Computed values

## sphalerite-type CdTe, complex of substitutional Cl on the Te site and H at an interstitial site (Cl_Te–H_i), charge 0
r2SCAN results
remark: such values missed their lab check, which had only other elements
initial-state Te 3d core-level shift (CLS) in binding energy vs. pristine bulk, mean over 2 atoms 4.6 Å from the defect centre: 0.09 eV
initial-state Te 3d core-level shift (CLS) in binding energy vs. pristine bulk, mean over 4 atoms 5.1 Å from the defect centre: -0.01 eV
initial-state Cd 3d core-level shift (CLS) in binding energy vs. pristine bulk, mean over 2 atoms 5.1 Å from the defect centre: -0.06 eV